| compound | symmetry | system | theory | remark | result |
|---|---|---|---|---|---|
| Ti8CN2(100) surface | C2/m, #12 | - | r2SCAN | - | electron work function 3.67 eV |
| In4As3P | P-43m | interstitial F | r2SCAN | - | effective volume of one added fluorine atom 3.3 Å^3; change in total cell magnetisation on addition of one fluorine atom 0.00 μB |
| K3Bi2I6Br3(310) surface | P21/c, #14 | - | r2SCAN+rVV10 | - | surface formation energy 0.21 J/m^2 |
| K2CuAsSe4 | Fddd, #70 | - | r2SCAN | - | G-modulus 8 GPa; elastic modulus 21 GPa |
| K16YBi7Cl40 | Cm, #8 | - | HSEsol | - | calculated energy band gap 4.45 eV |
| Cd3BeSe4 | P-43m, #215 | Cl interstitial (Cl_i) | r2SCAN+rVV10 | may include the filling of a band | binding energy Eb of one inserted Cl atom -0.45 eV |
| BaLaSn | I4/mmm, #139 | - | r2SCAN+rVV10 | - | ΔHf -0.73 eV atom⁻¹ |
| ordered DySe0.5S0.5(01-12) surface | R3m, #160 | - | RPBE | on the Dy side of (01−12), next to Dy | activation barrier Ea for N2(ads) dissociation calculated with the RPBE functional 1.66 eV; activation barrier Ea for dissociating gaseous N2 on the surface, calculated with the RPBE functional 0.39 eV; RPBE energy of N2 fragments coadsorbed on neighboring sites -2.88 eV; transition-state energy ETS for dissociative adsorption of N2 with the RPBE functional 0.393 eV |